Calculated properties

amorphous Si3N4 with 4.3 NH2 and 4.3 NH per nm², bis(ethylbenzene)molybdenum adsorbed on a full inhibitor layer of acetic acid (bound by AcOH + NH2* → C2H3O2* + NH3; 4.3 per nm²), 1.16 nm² cell
functional: transition-state theory on rev-vdW-DF2//r2SCAN+rVV10
remark: not checked against measurements; crowded by its periodic images; one patch of a glass that a learned potential made; the slab has a lower form; with estimated vibrations
Arrhenius activation energy of molecular desorption (250 °C): 0.71 eV
log10 of the rate constant of molecular desorption in s⁻¹ (150 °C): 9.9
log10 of the rate constant of molecular desorption in s⁻¹ (250 °C): 11.6
log10 of the rate constant of molecular desorption in s⁻¹ (350 °C): 12.7

(101) surface of α-cristobalite SiO2 with 4.9 fluorine atoms per square nanometer, etch step (*O)3SiF + ClF3(g) → (*O)2SiF2 + *OClF2 (ClF3 breaking the Si-O back bond), computational cell spanning 1.63 nm² in the surface plane
functional: HSE06-D3(BJ)//r2SCAN+rVV10
remark: not checked against measurements; other bonds change too
reaction energy (from the separated reactants to the product): 0.47 eV

a-InGaZnO4 at a low density of 5.24 g/cm³, O atom (bonded to 1 In, 2 Ga and 1 Zn at 1.88 to 2.22 Å), non-defective cell, melt-quench realization 3
functional: LAK on r2SCAN geometries
remark: such values missed their lab check; a learned potential made the glass
quadrupole coupling C_Q of ¹⁷O: 2.06 MHz

Rh-Rh contact between fcc (111) faces with interfacial O at 28.4 at/nm², written from bottom to top, close-packed rows parallel, upper lead a twin of the lower
functional: r2SCAN
remark: an idealized interface
mean Bader charge of the interlayer's O atoms: -0.93 e
shortest O-Rh distance: 1.99 Å

gaseous SO(OH)⁺, singlet, cation of: hydroxooxosulfur
functional: ωB97X-D3(BJ)
zero-point energy: 0.503 eV

gaseous Ru(chd)(CO)3, 10 Pa in 100 Pa of N2, chd: 1,3-cyclohexadiene
functional: unimolecular rate theory on PBE0-D3(BJ)
remark: the same calculation in ωB97M-V missed its lab check on main-group rates; faster routes may be missing
log10 of an upper bound on the total one-step unimolecular decomposition rate in s⁻¹ (100 °C): -6.4
log10 of an upper bound on the total one-step unimolecular decomposition rate in s⁻¹ (200 °C): -1.1
log10 of an upper bound on the total one-step unimolecular decomposition rate in s⁻¹ (300 °C): 2.3
log10 of an upper bound on the total one-step unimolecular decomposition rate in s⁻¹ (400 °C): 4.6
temperature at which an upper bound on the total one-step unimolecular decomposition rate reaches 0.01 s⁻¹: 180 °C

surface reaction HI_ads + Cl_ads → HCl_ads + I_ads on Cu(111)
functional: r2SCAN+rVV10//rev-vdW-DF2
remark: not checked against measurements
reaction energy (each species adsorbed separately): -0.43 eV

gas-phase dissociative electron attachment e⁻ + HfMeCl2 → HfCl2⁻ + CH3
functional: CCSD(T)//ωB97X-D3(BJ)
remark: not checked against measurements
thermochemical threshold energy at 0 K: 1.69 eV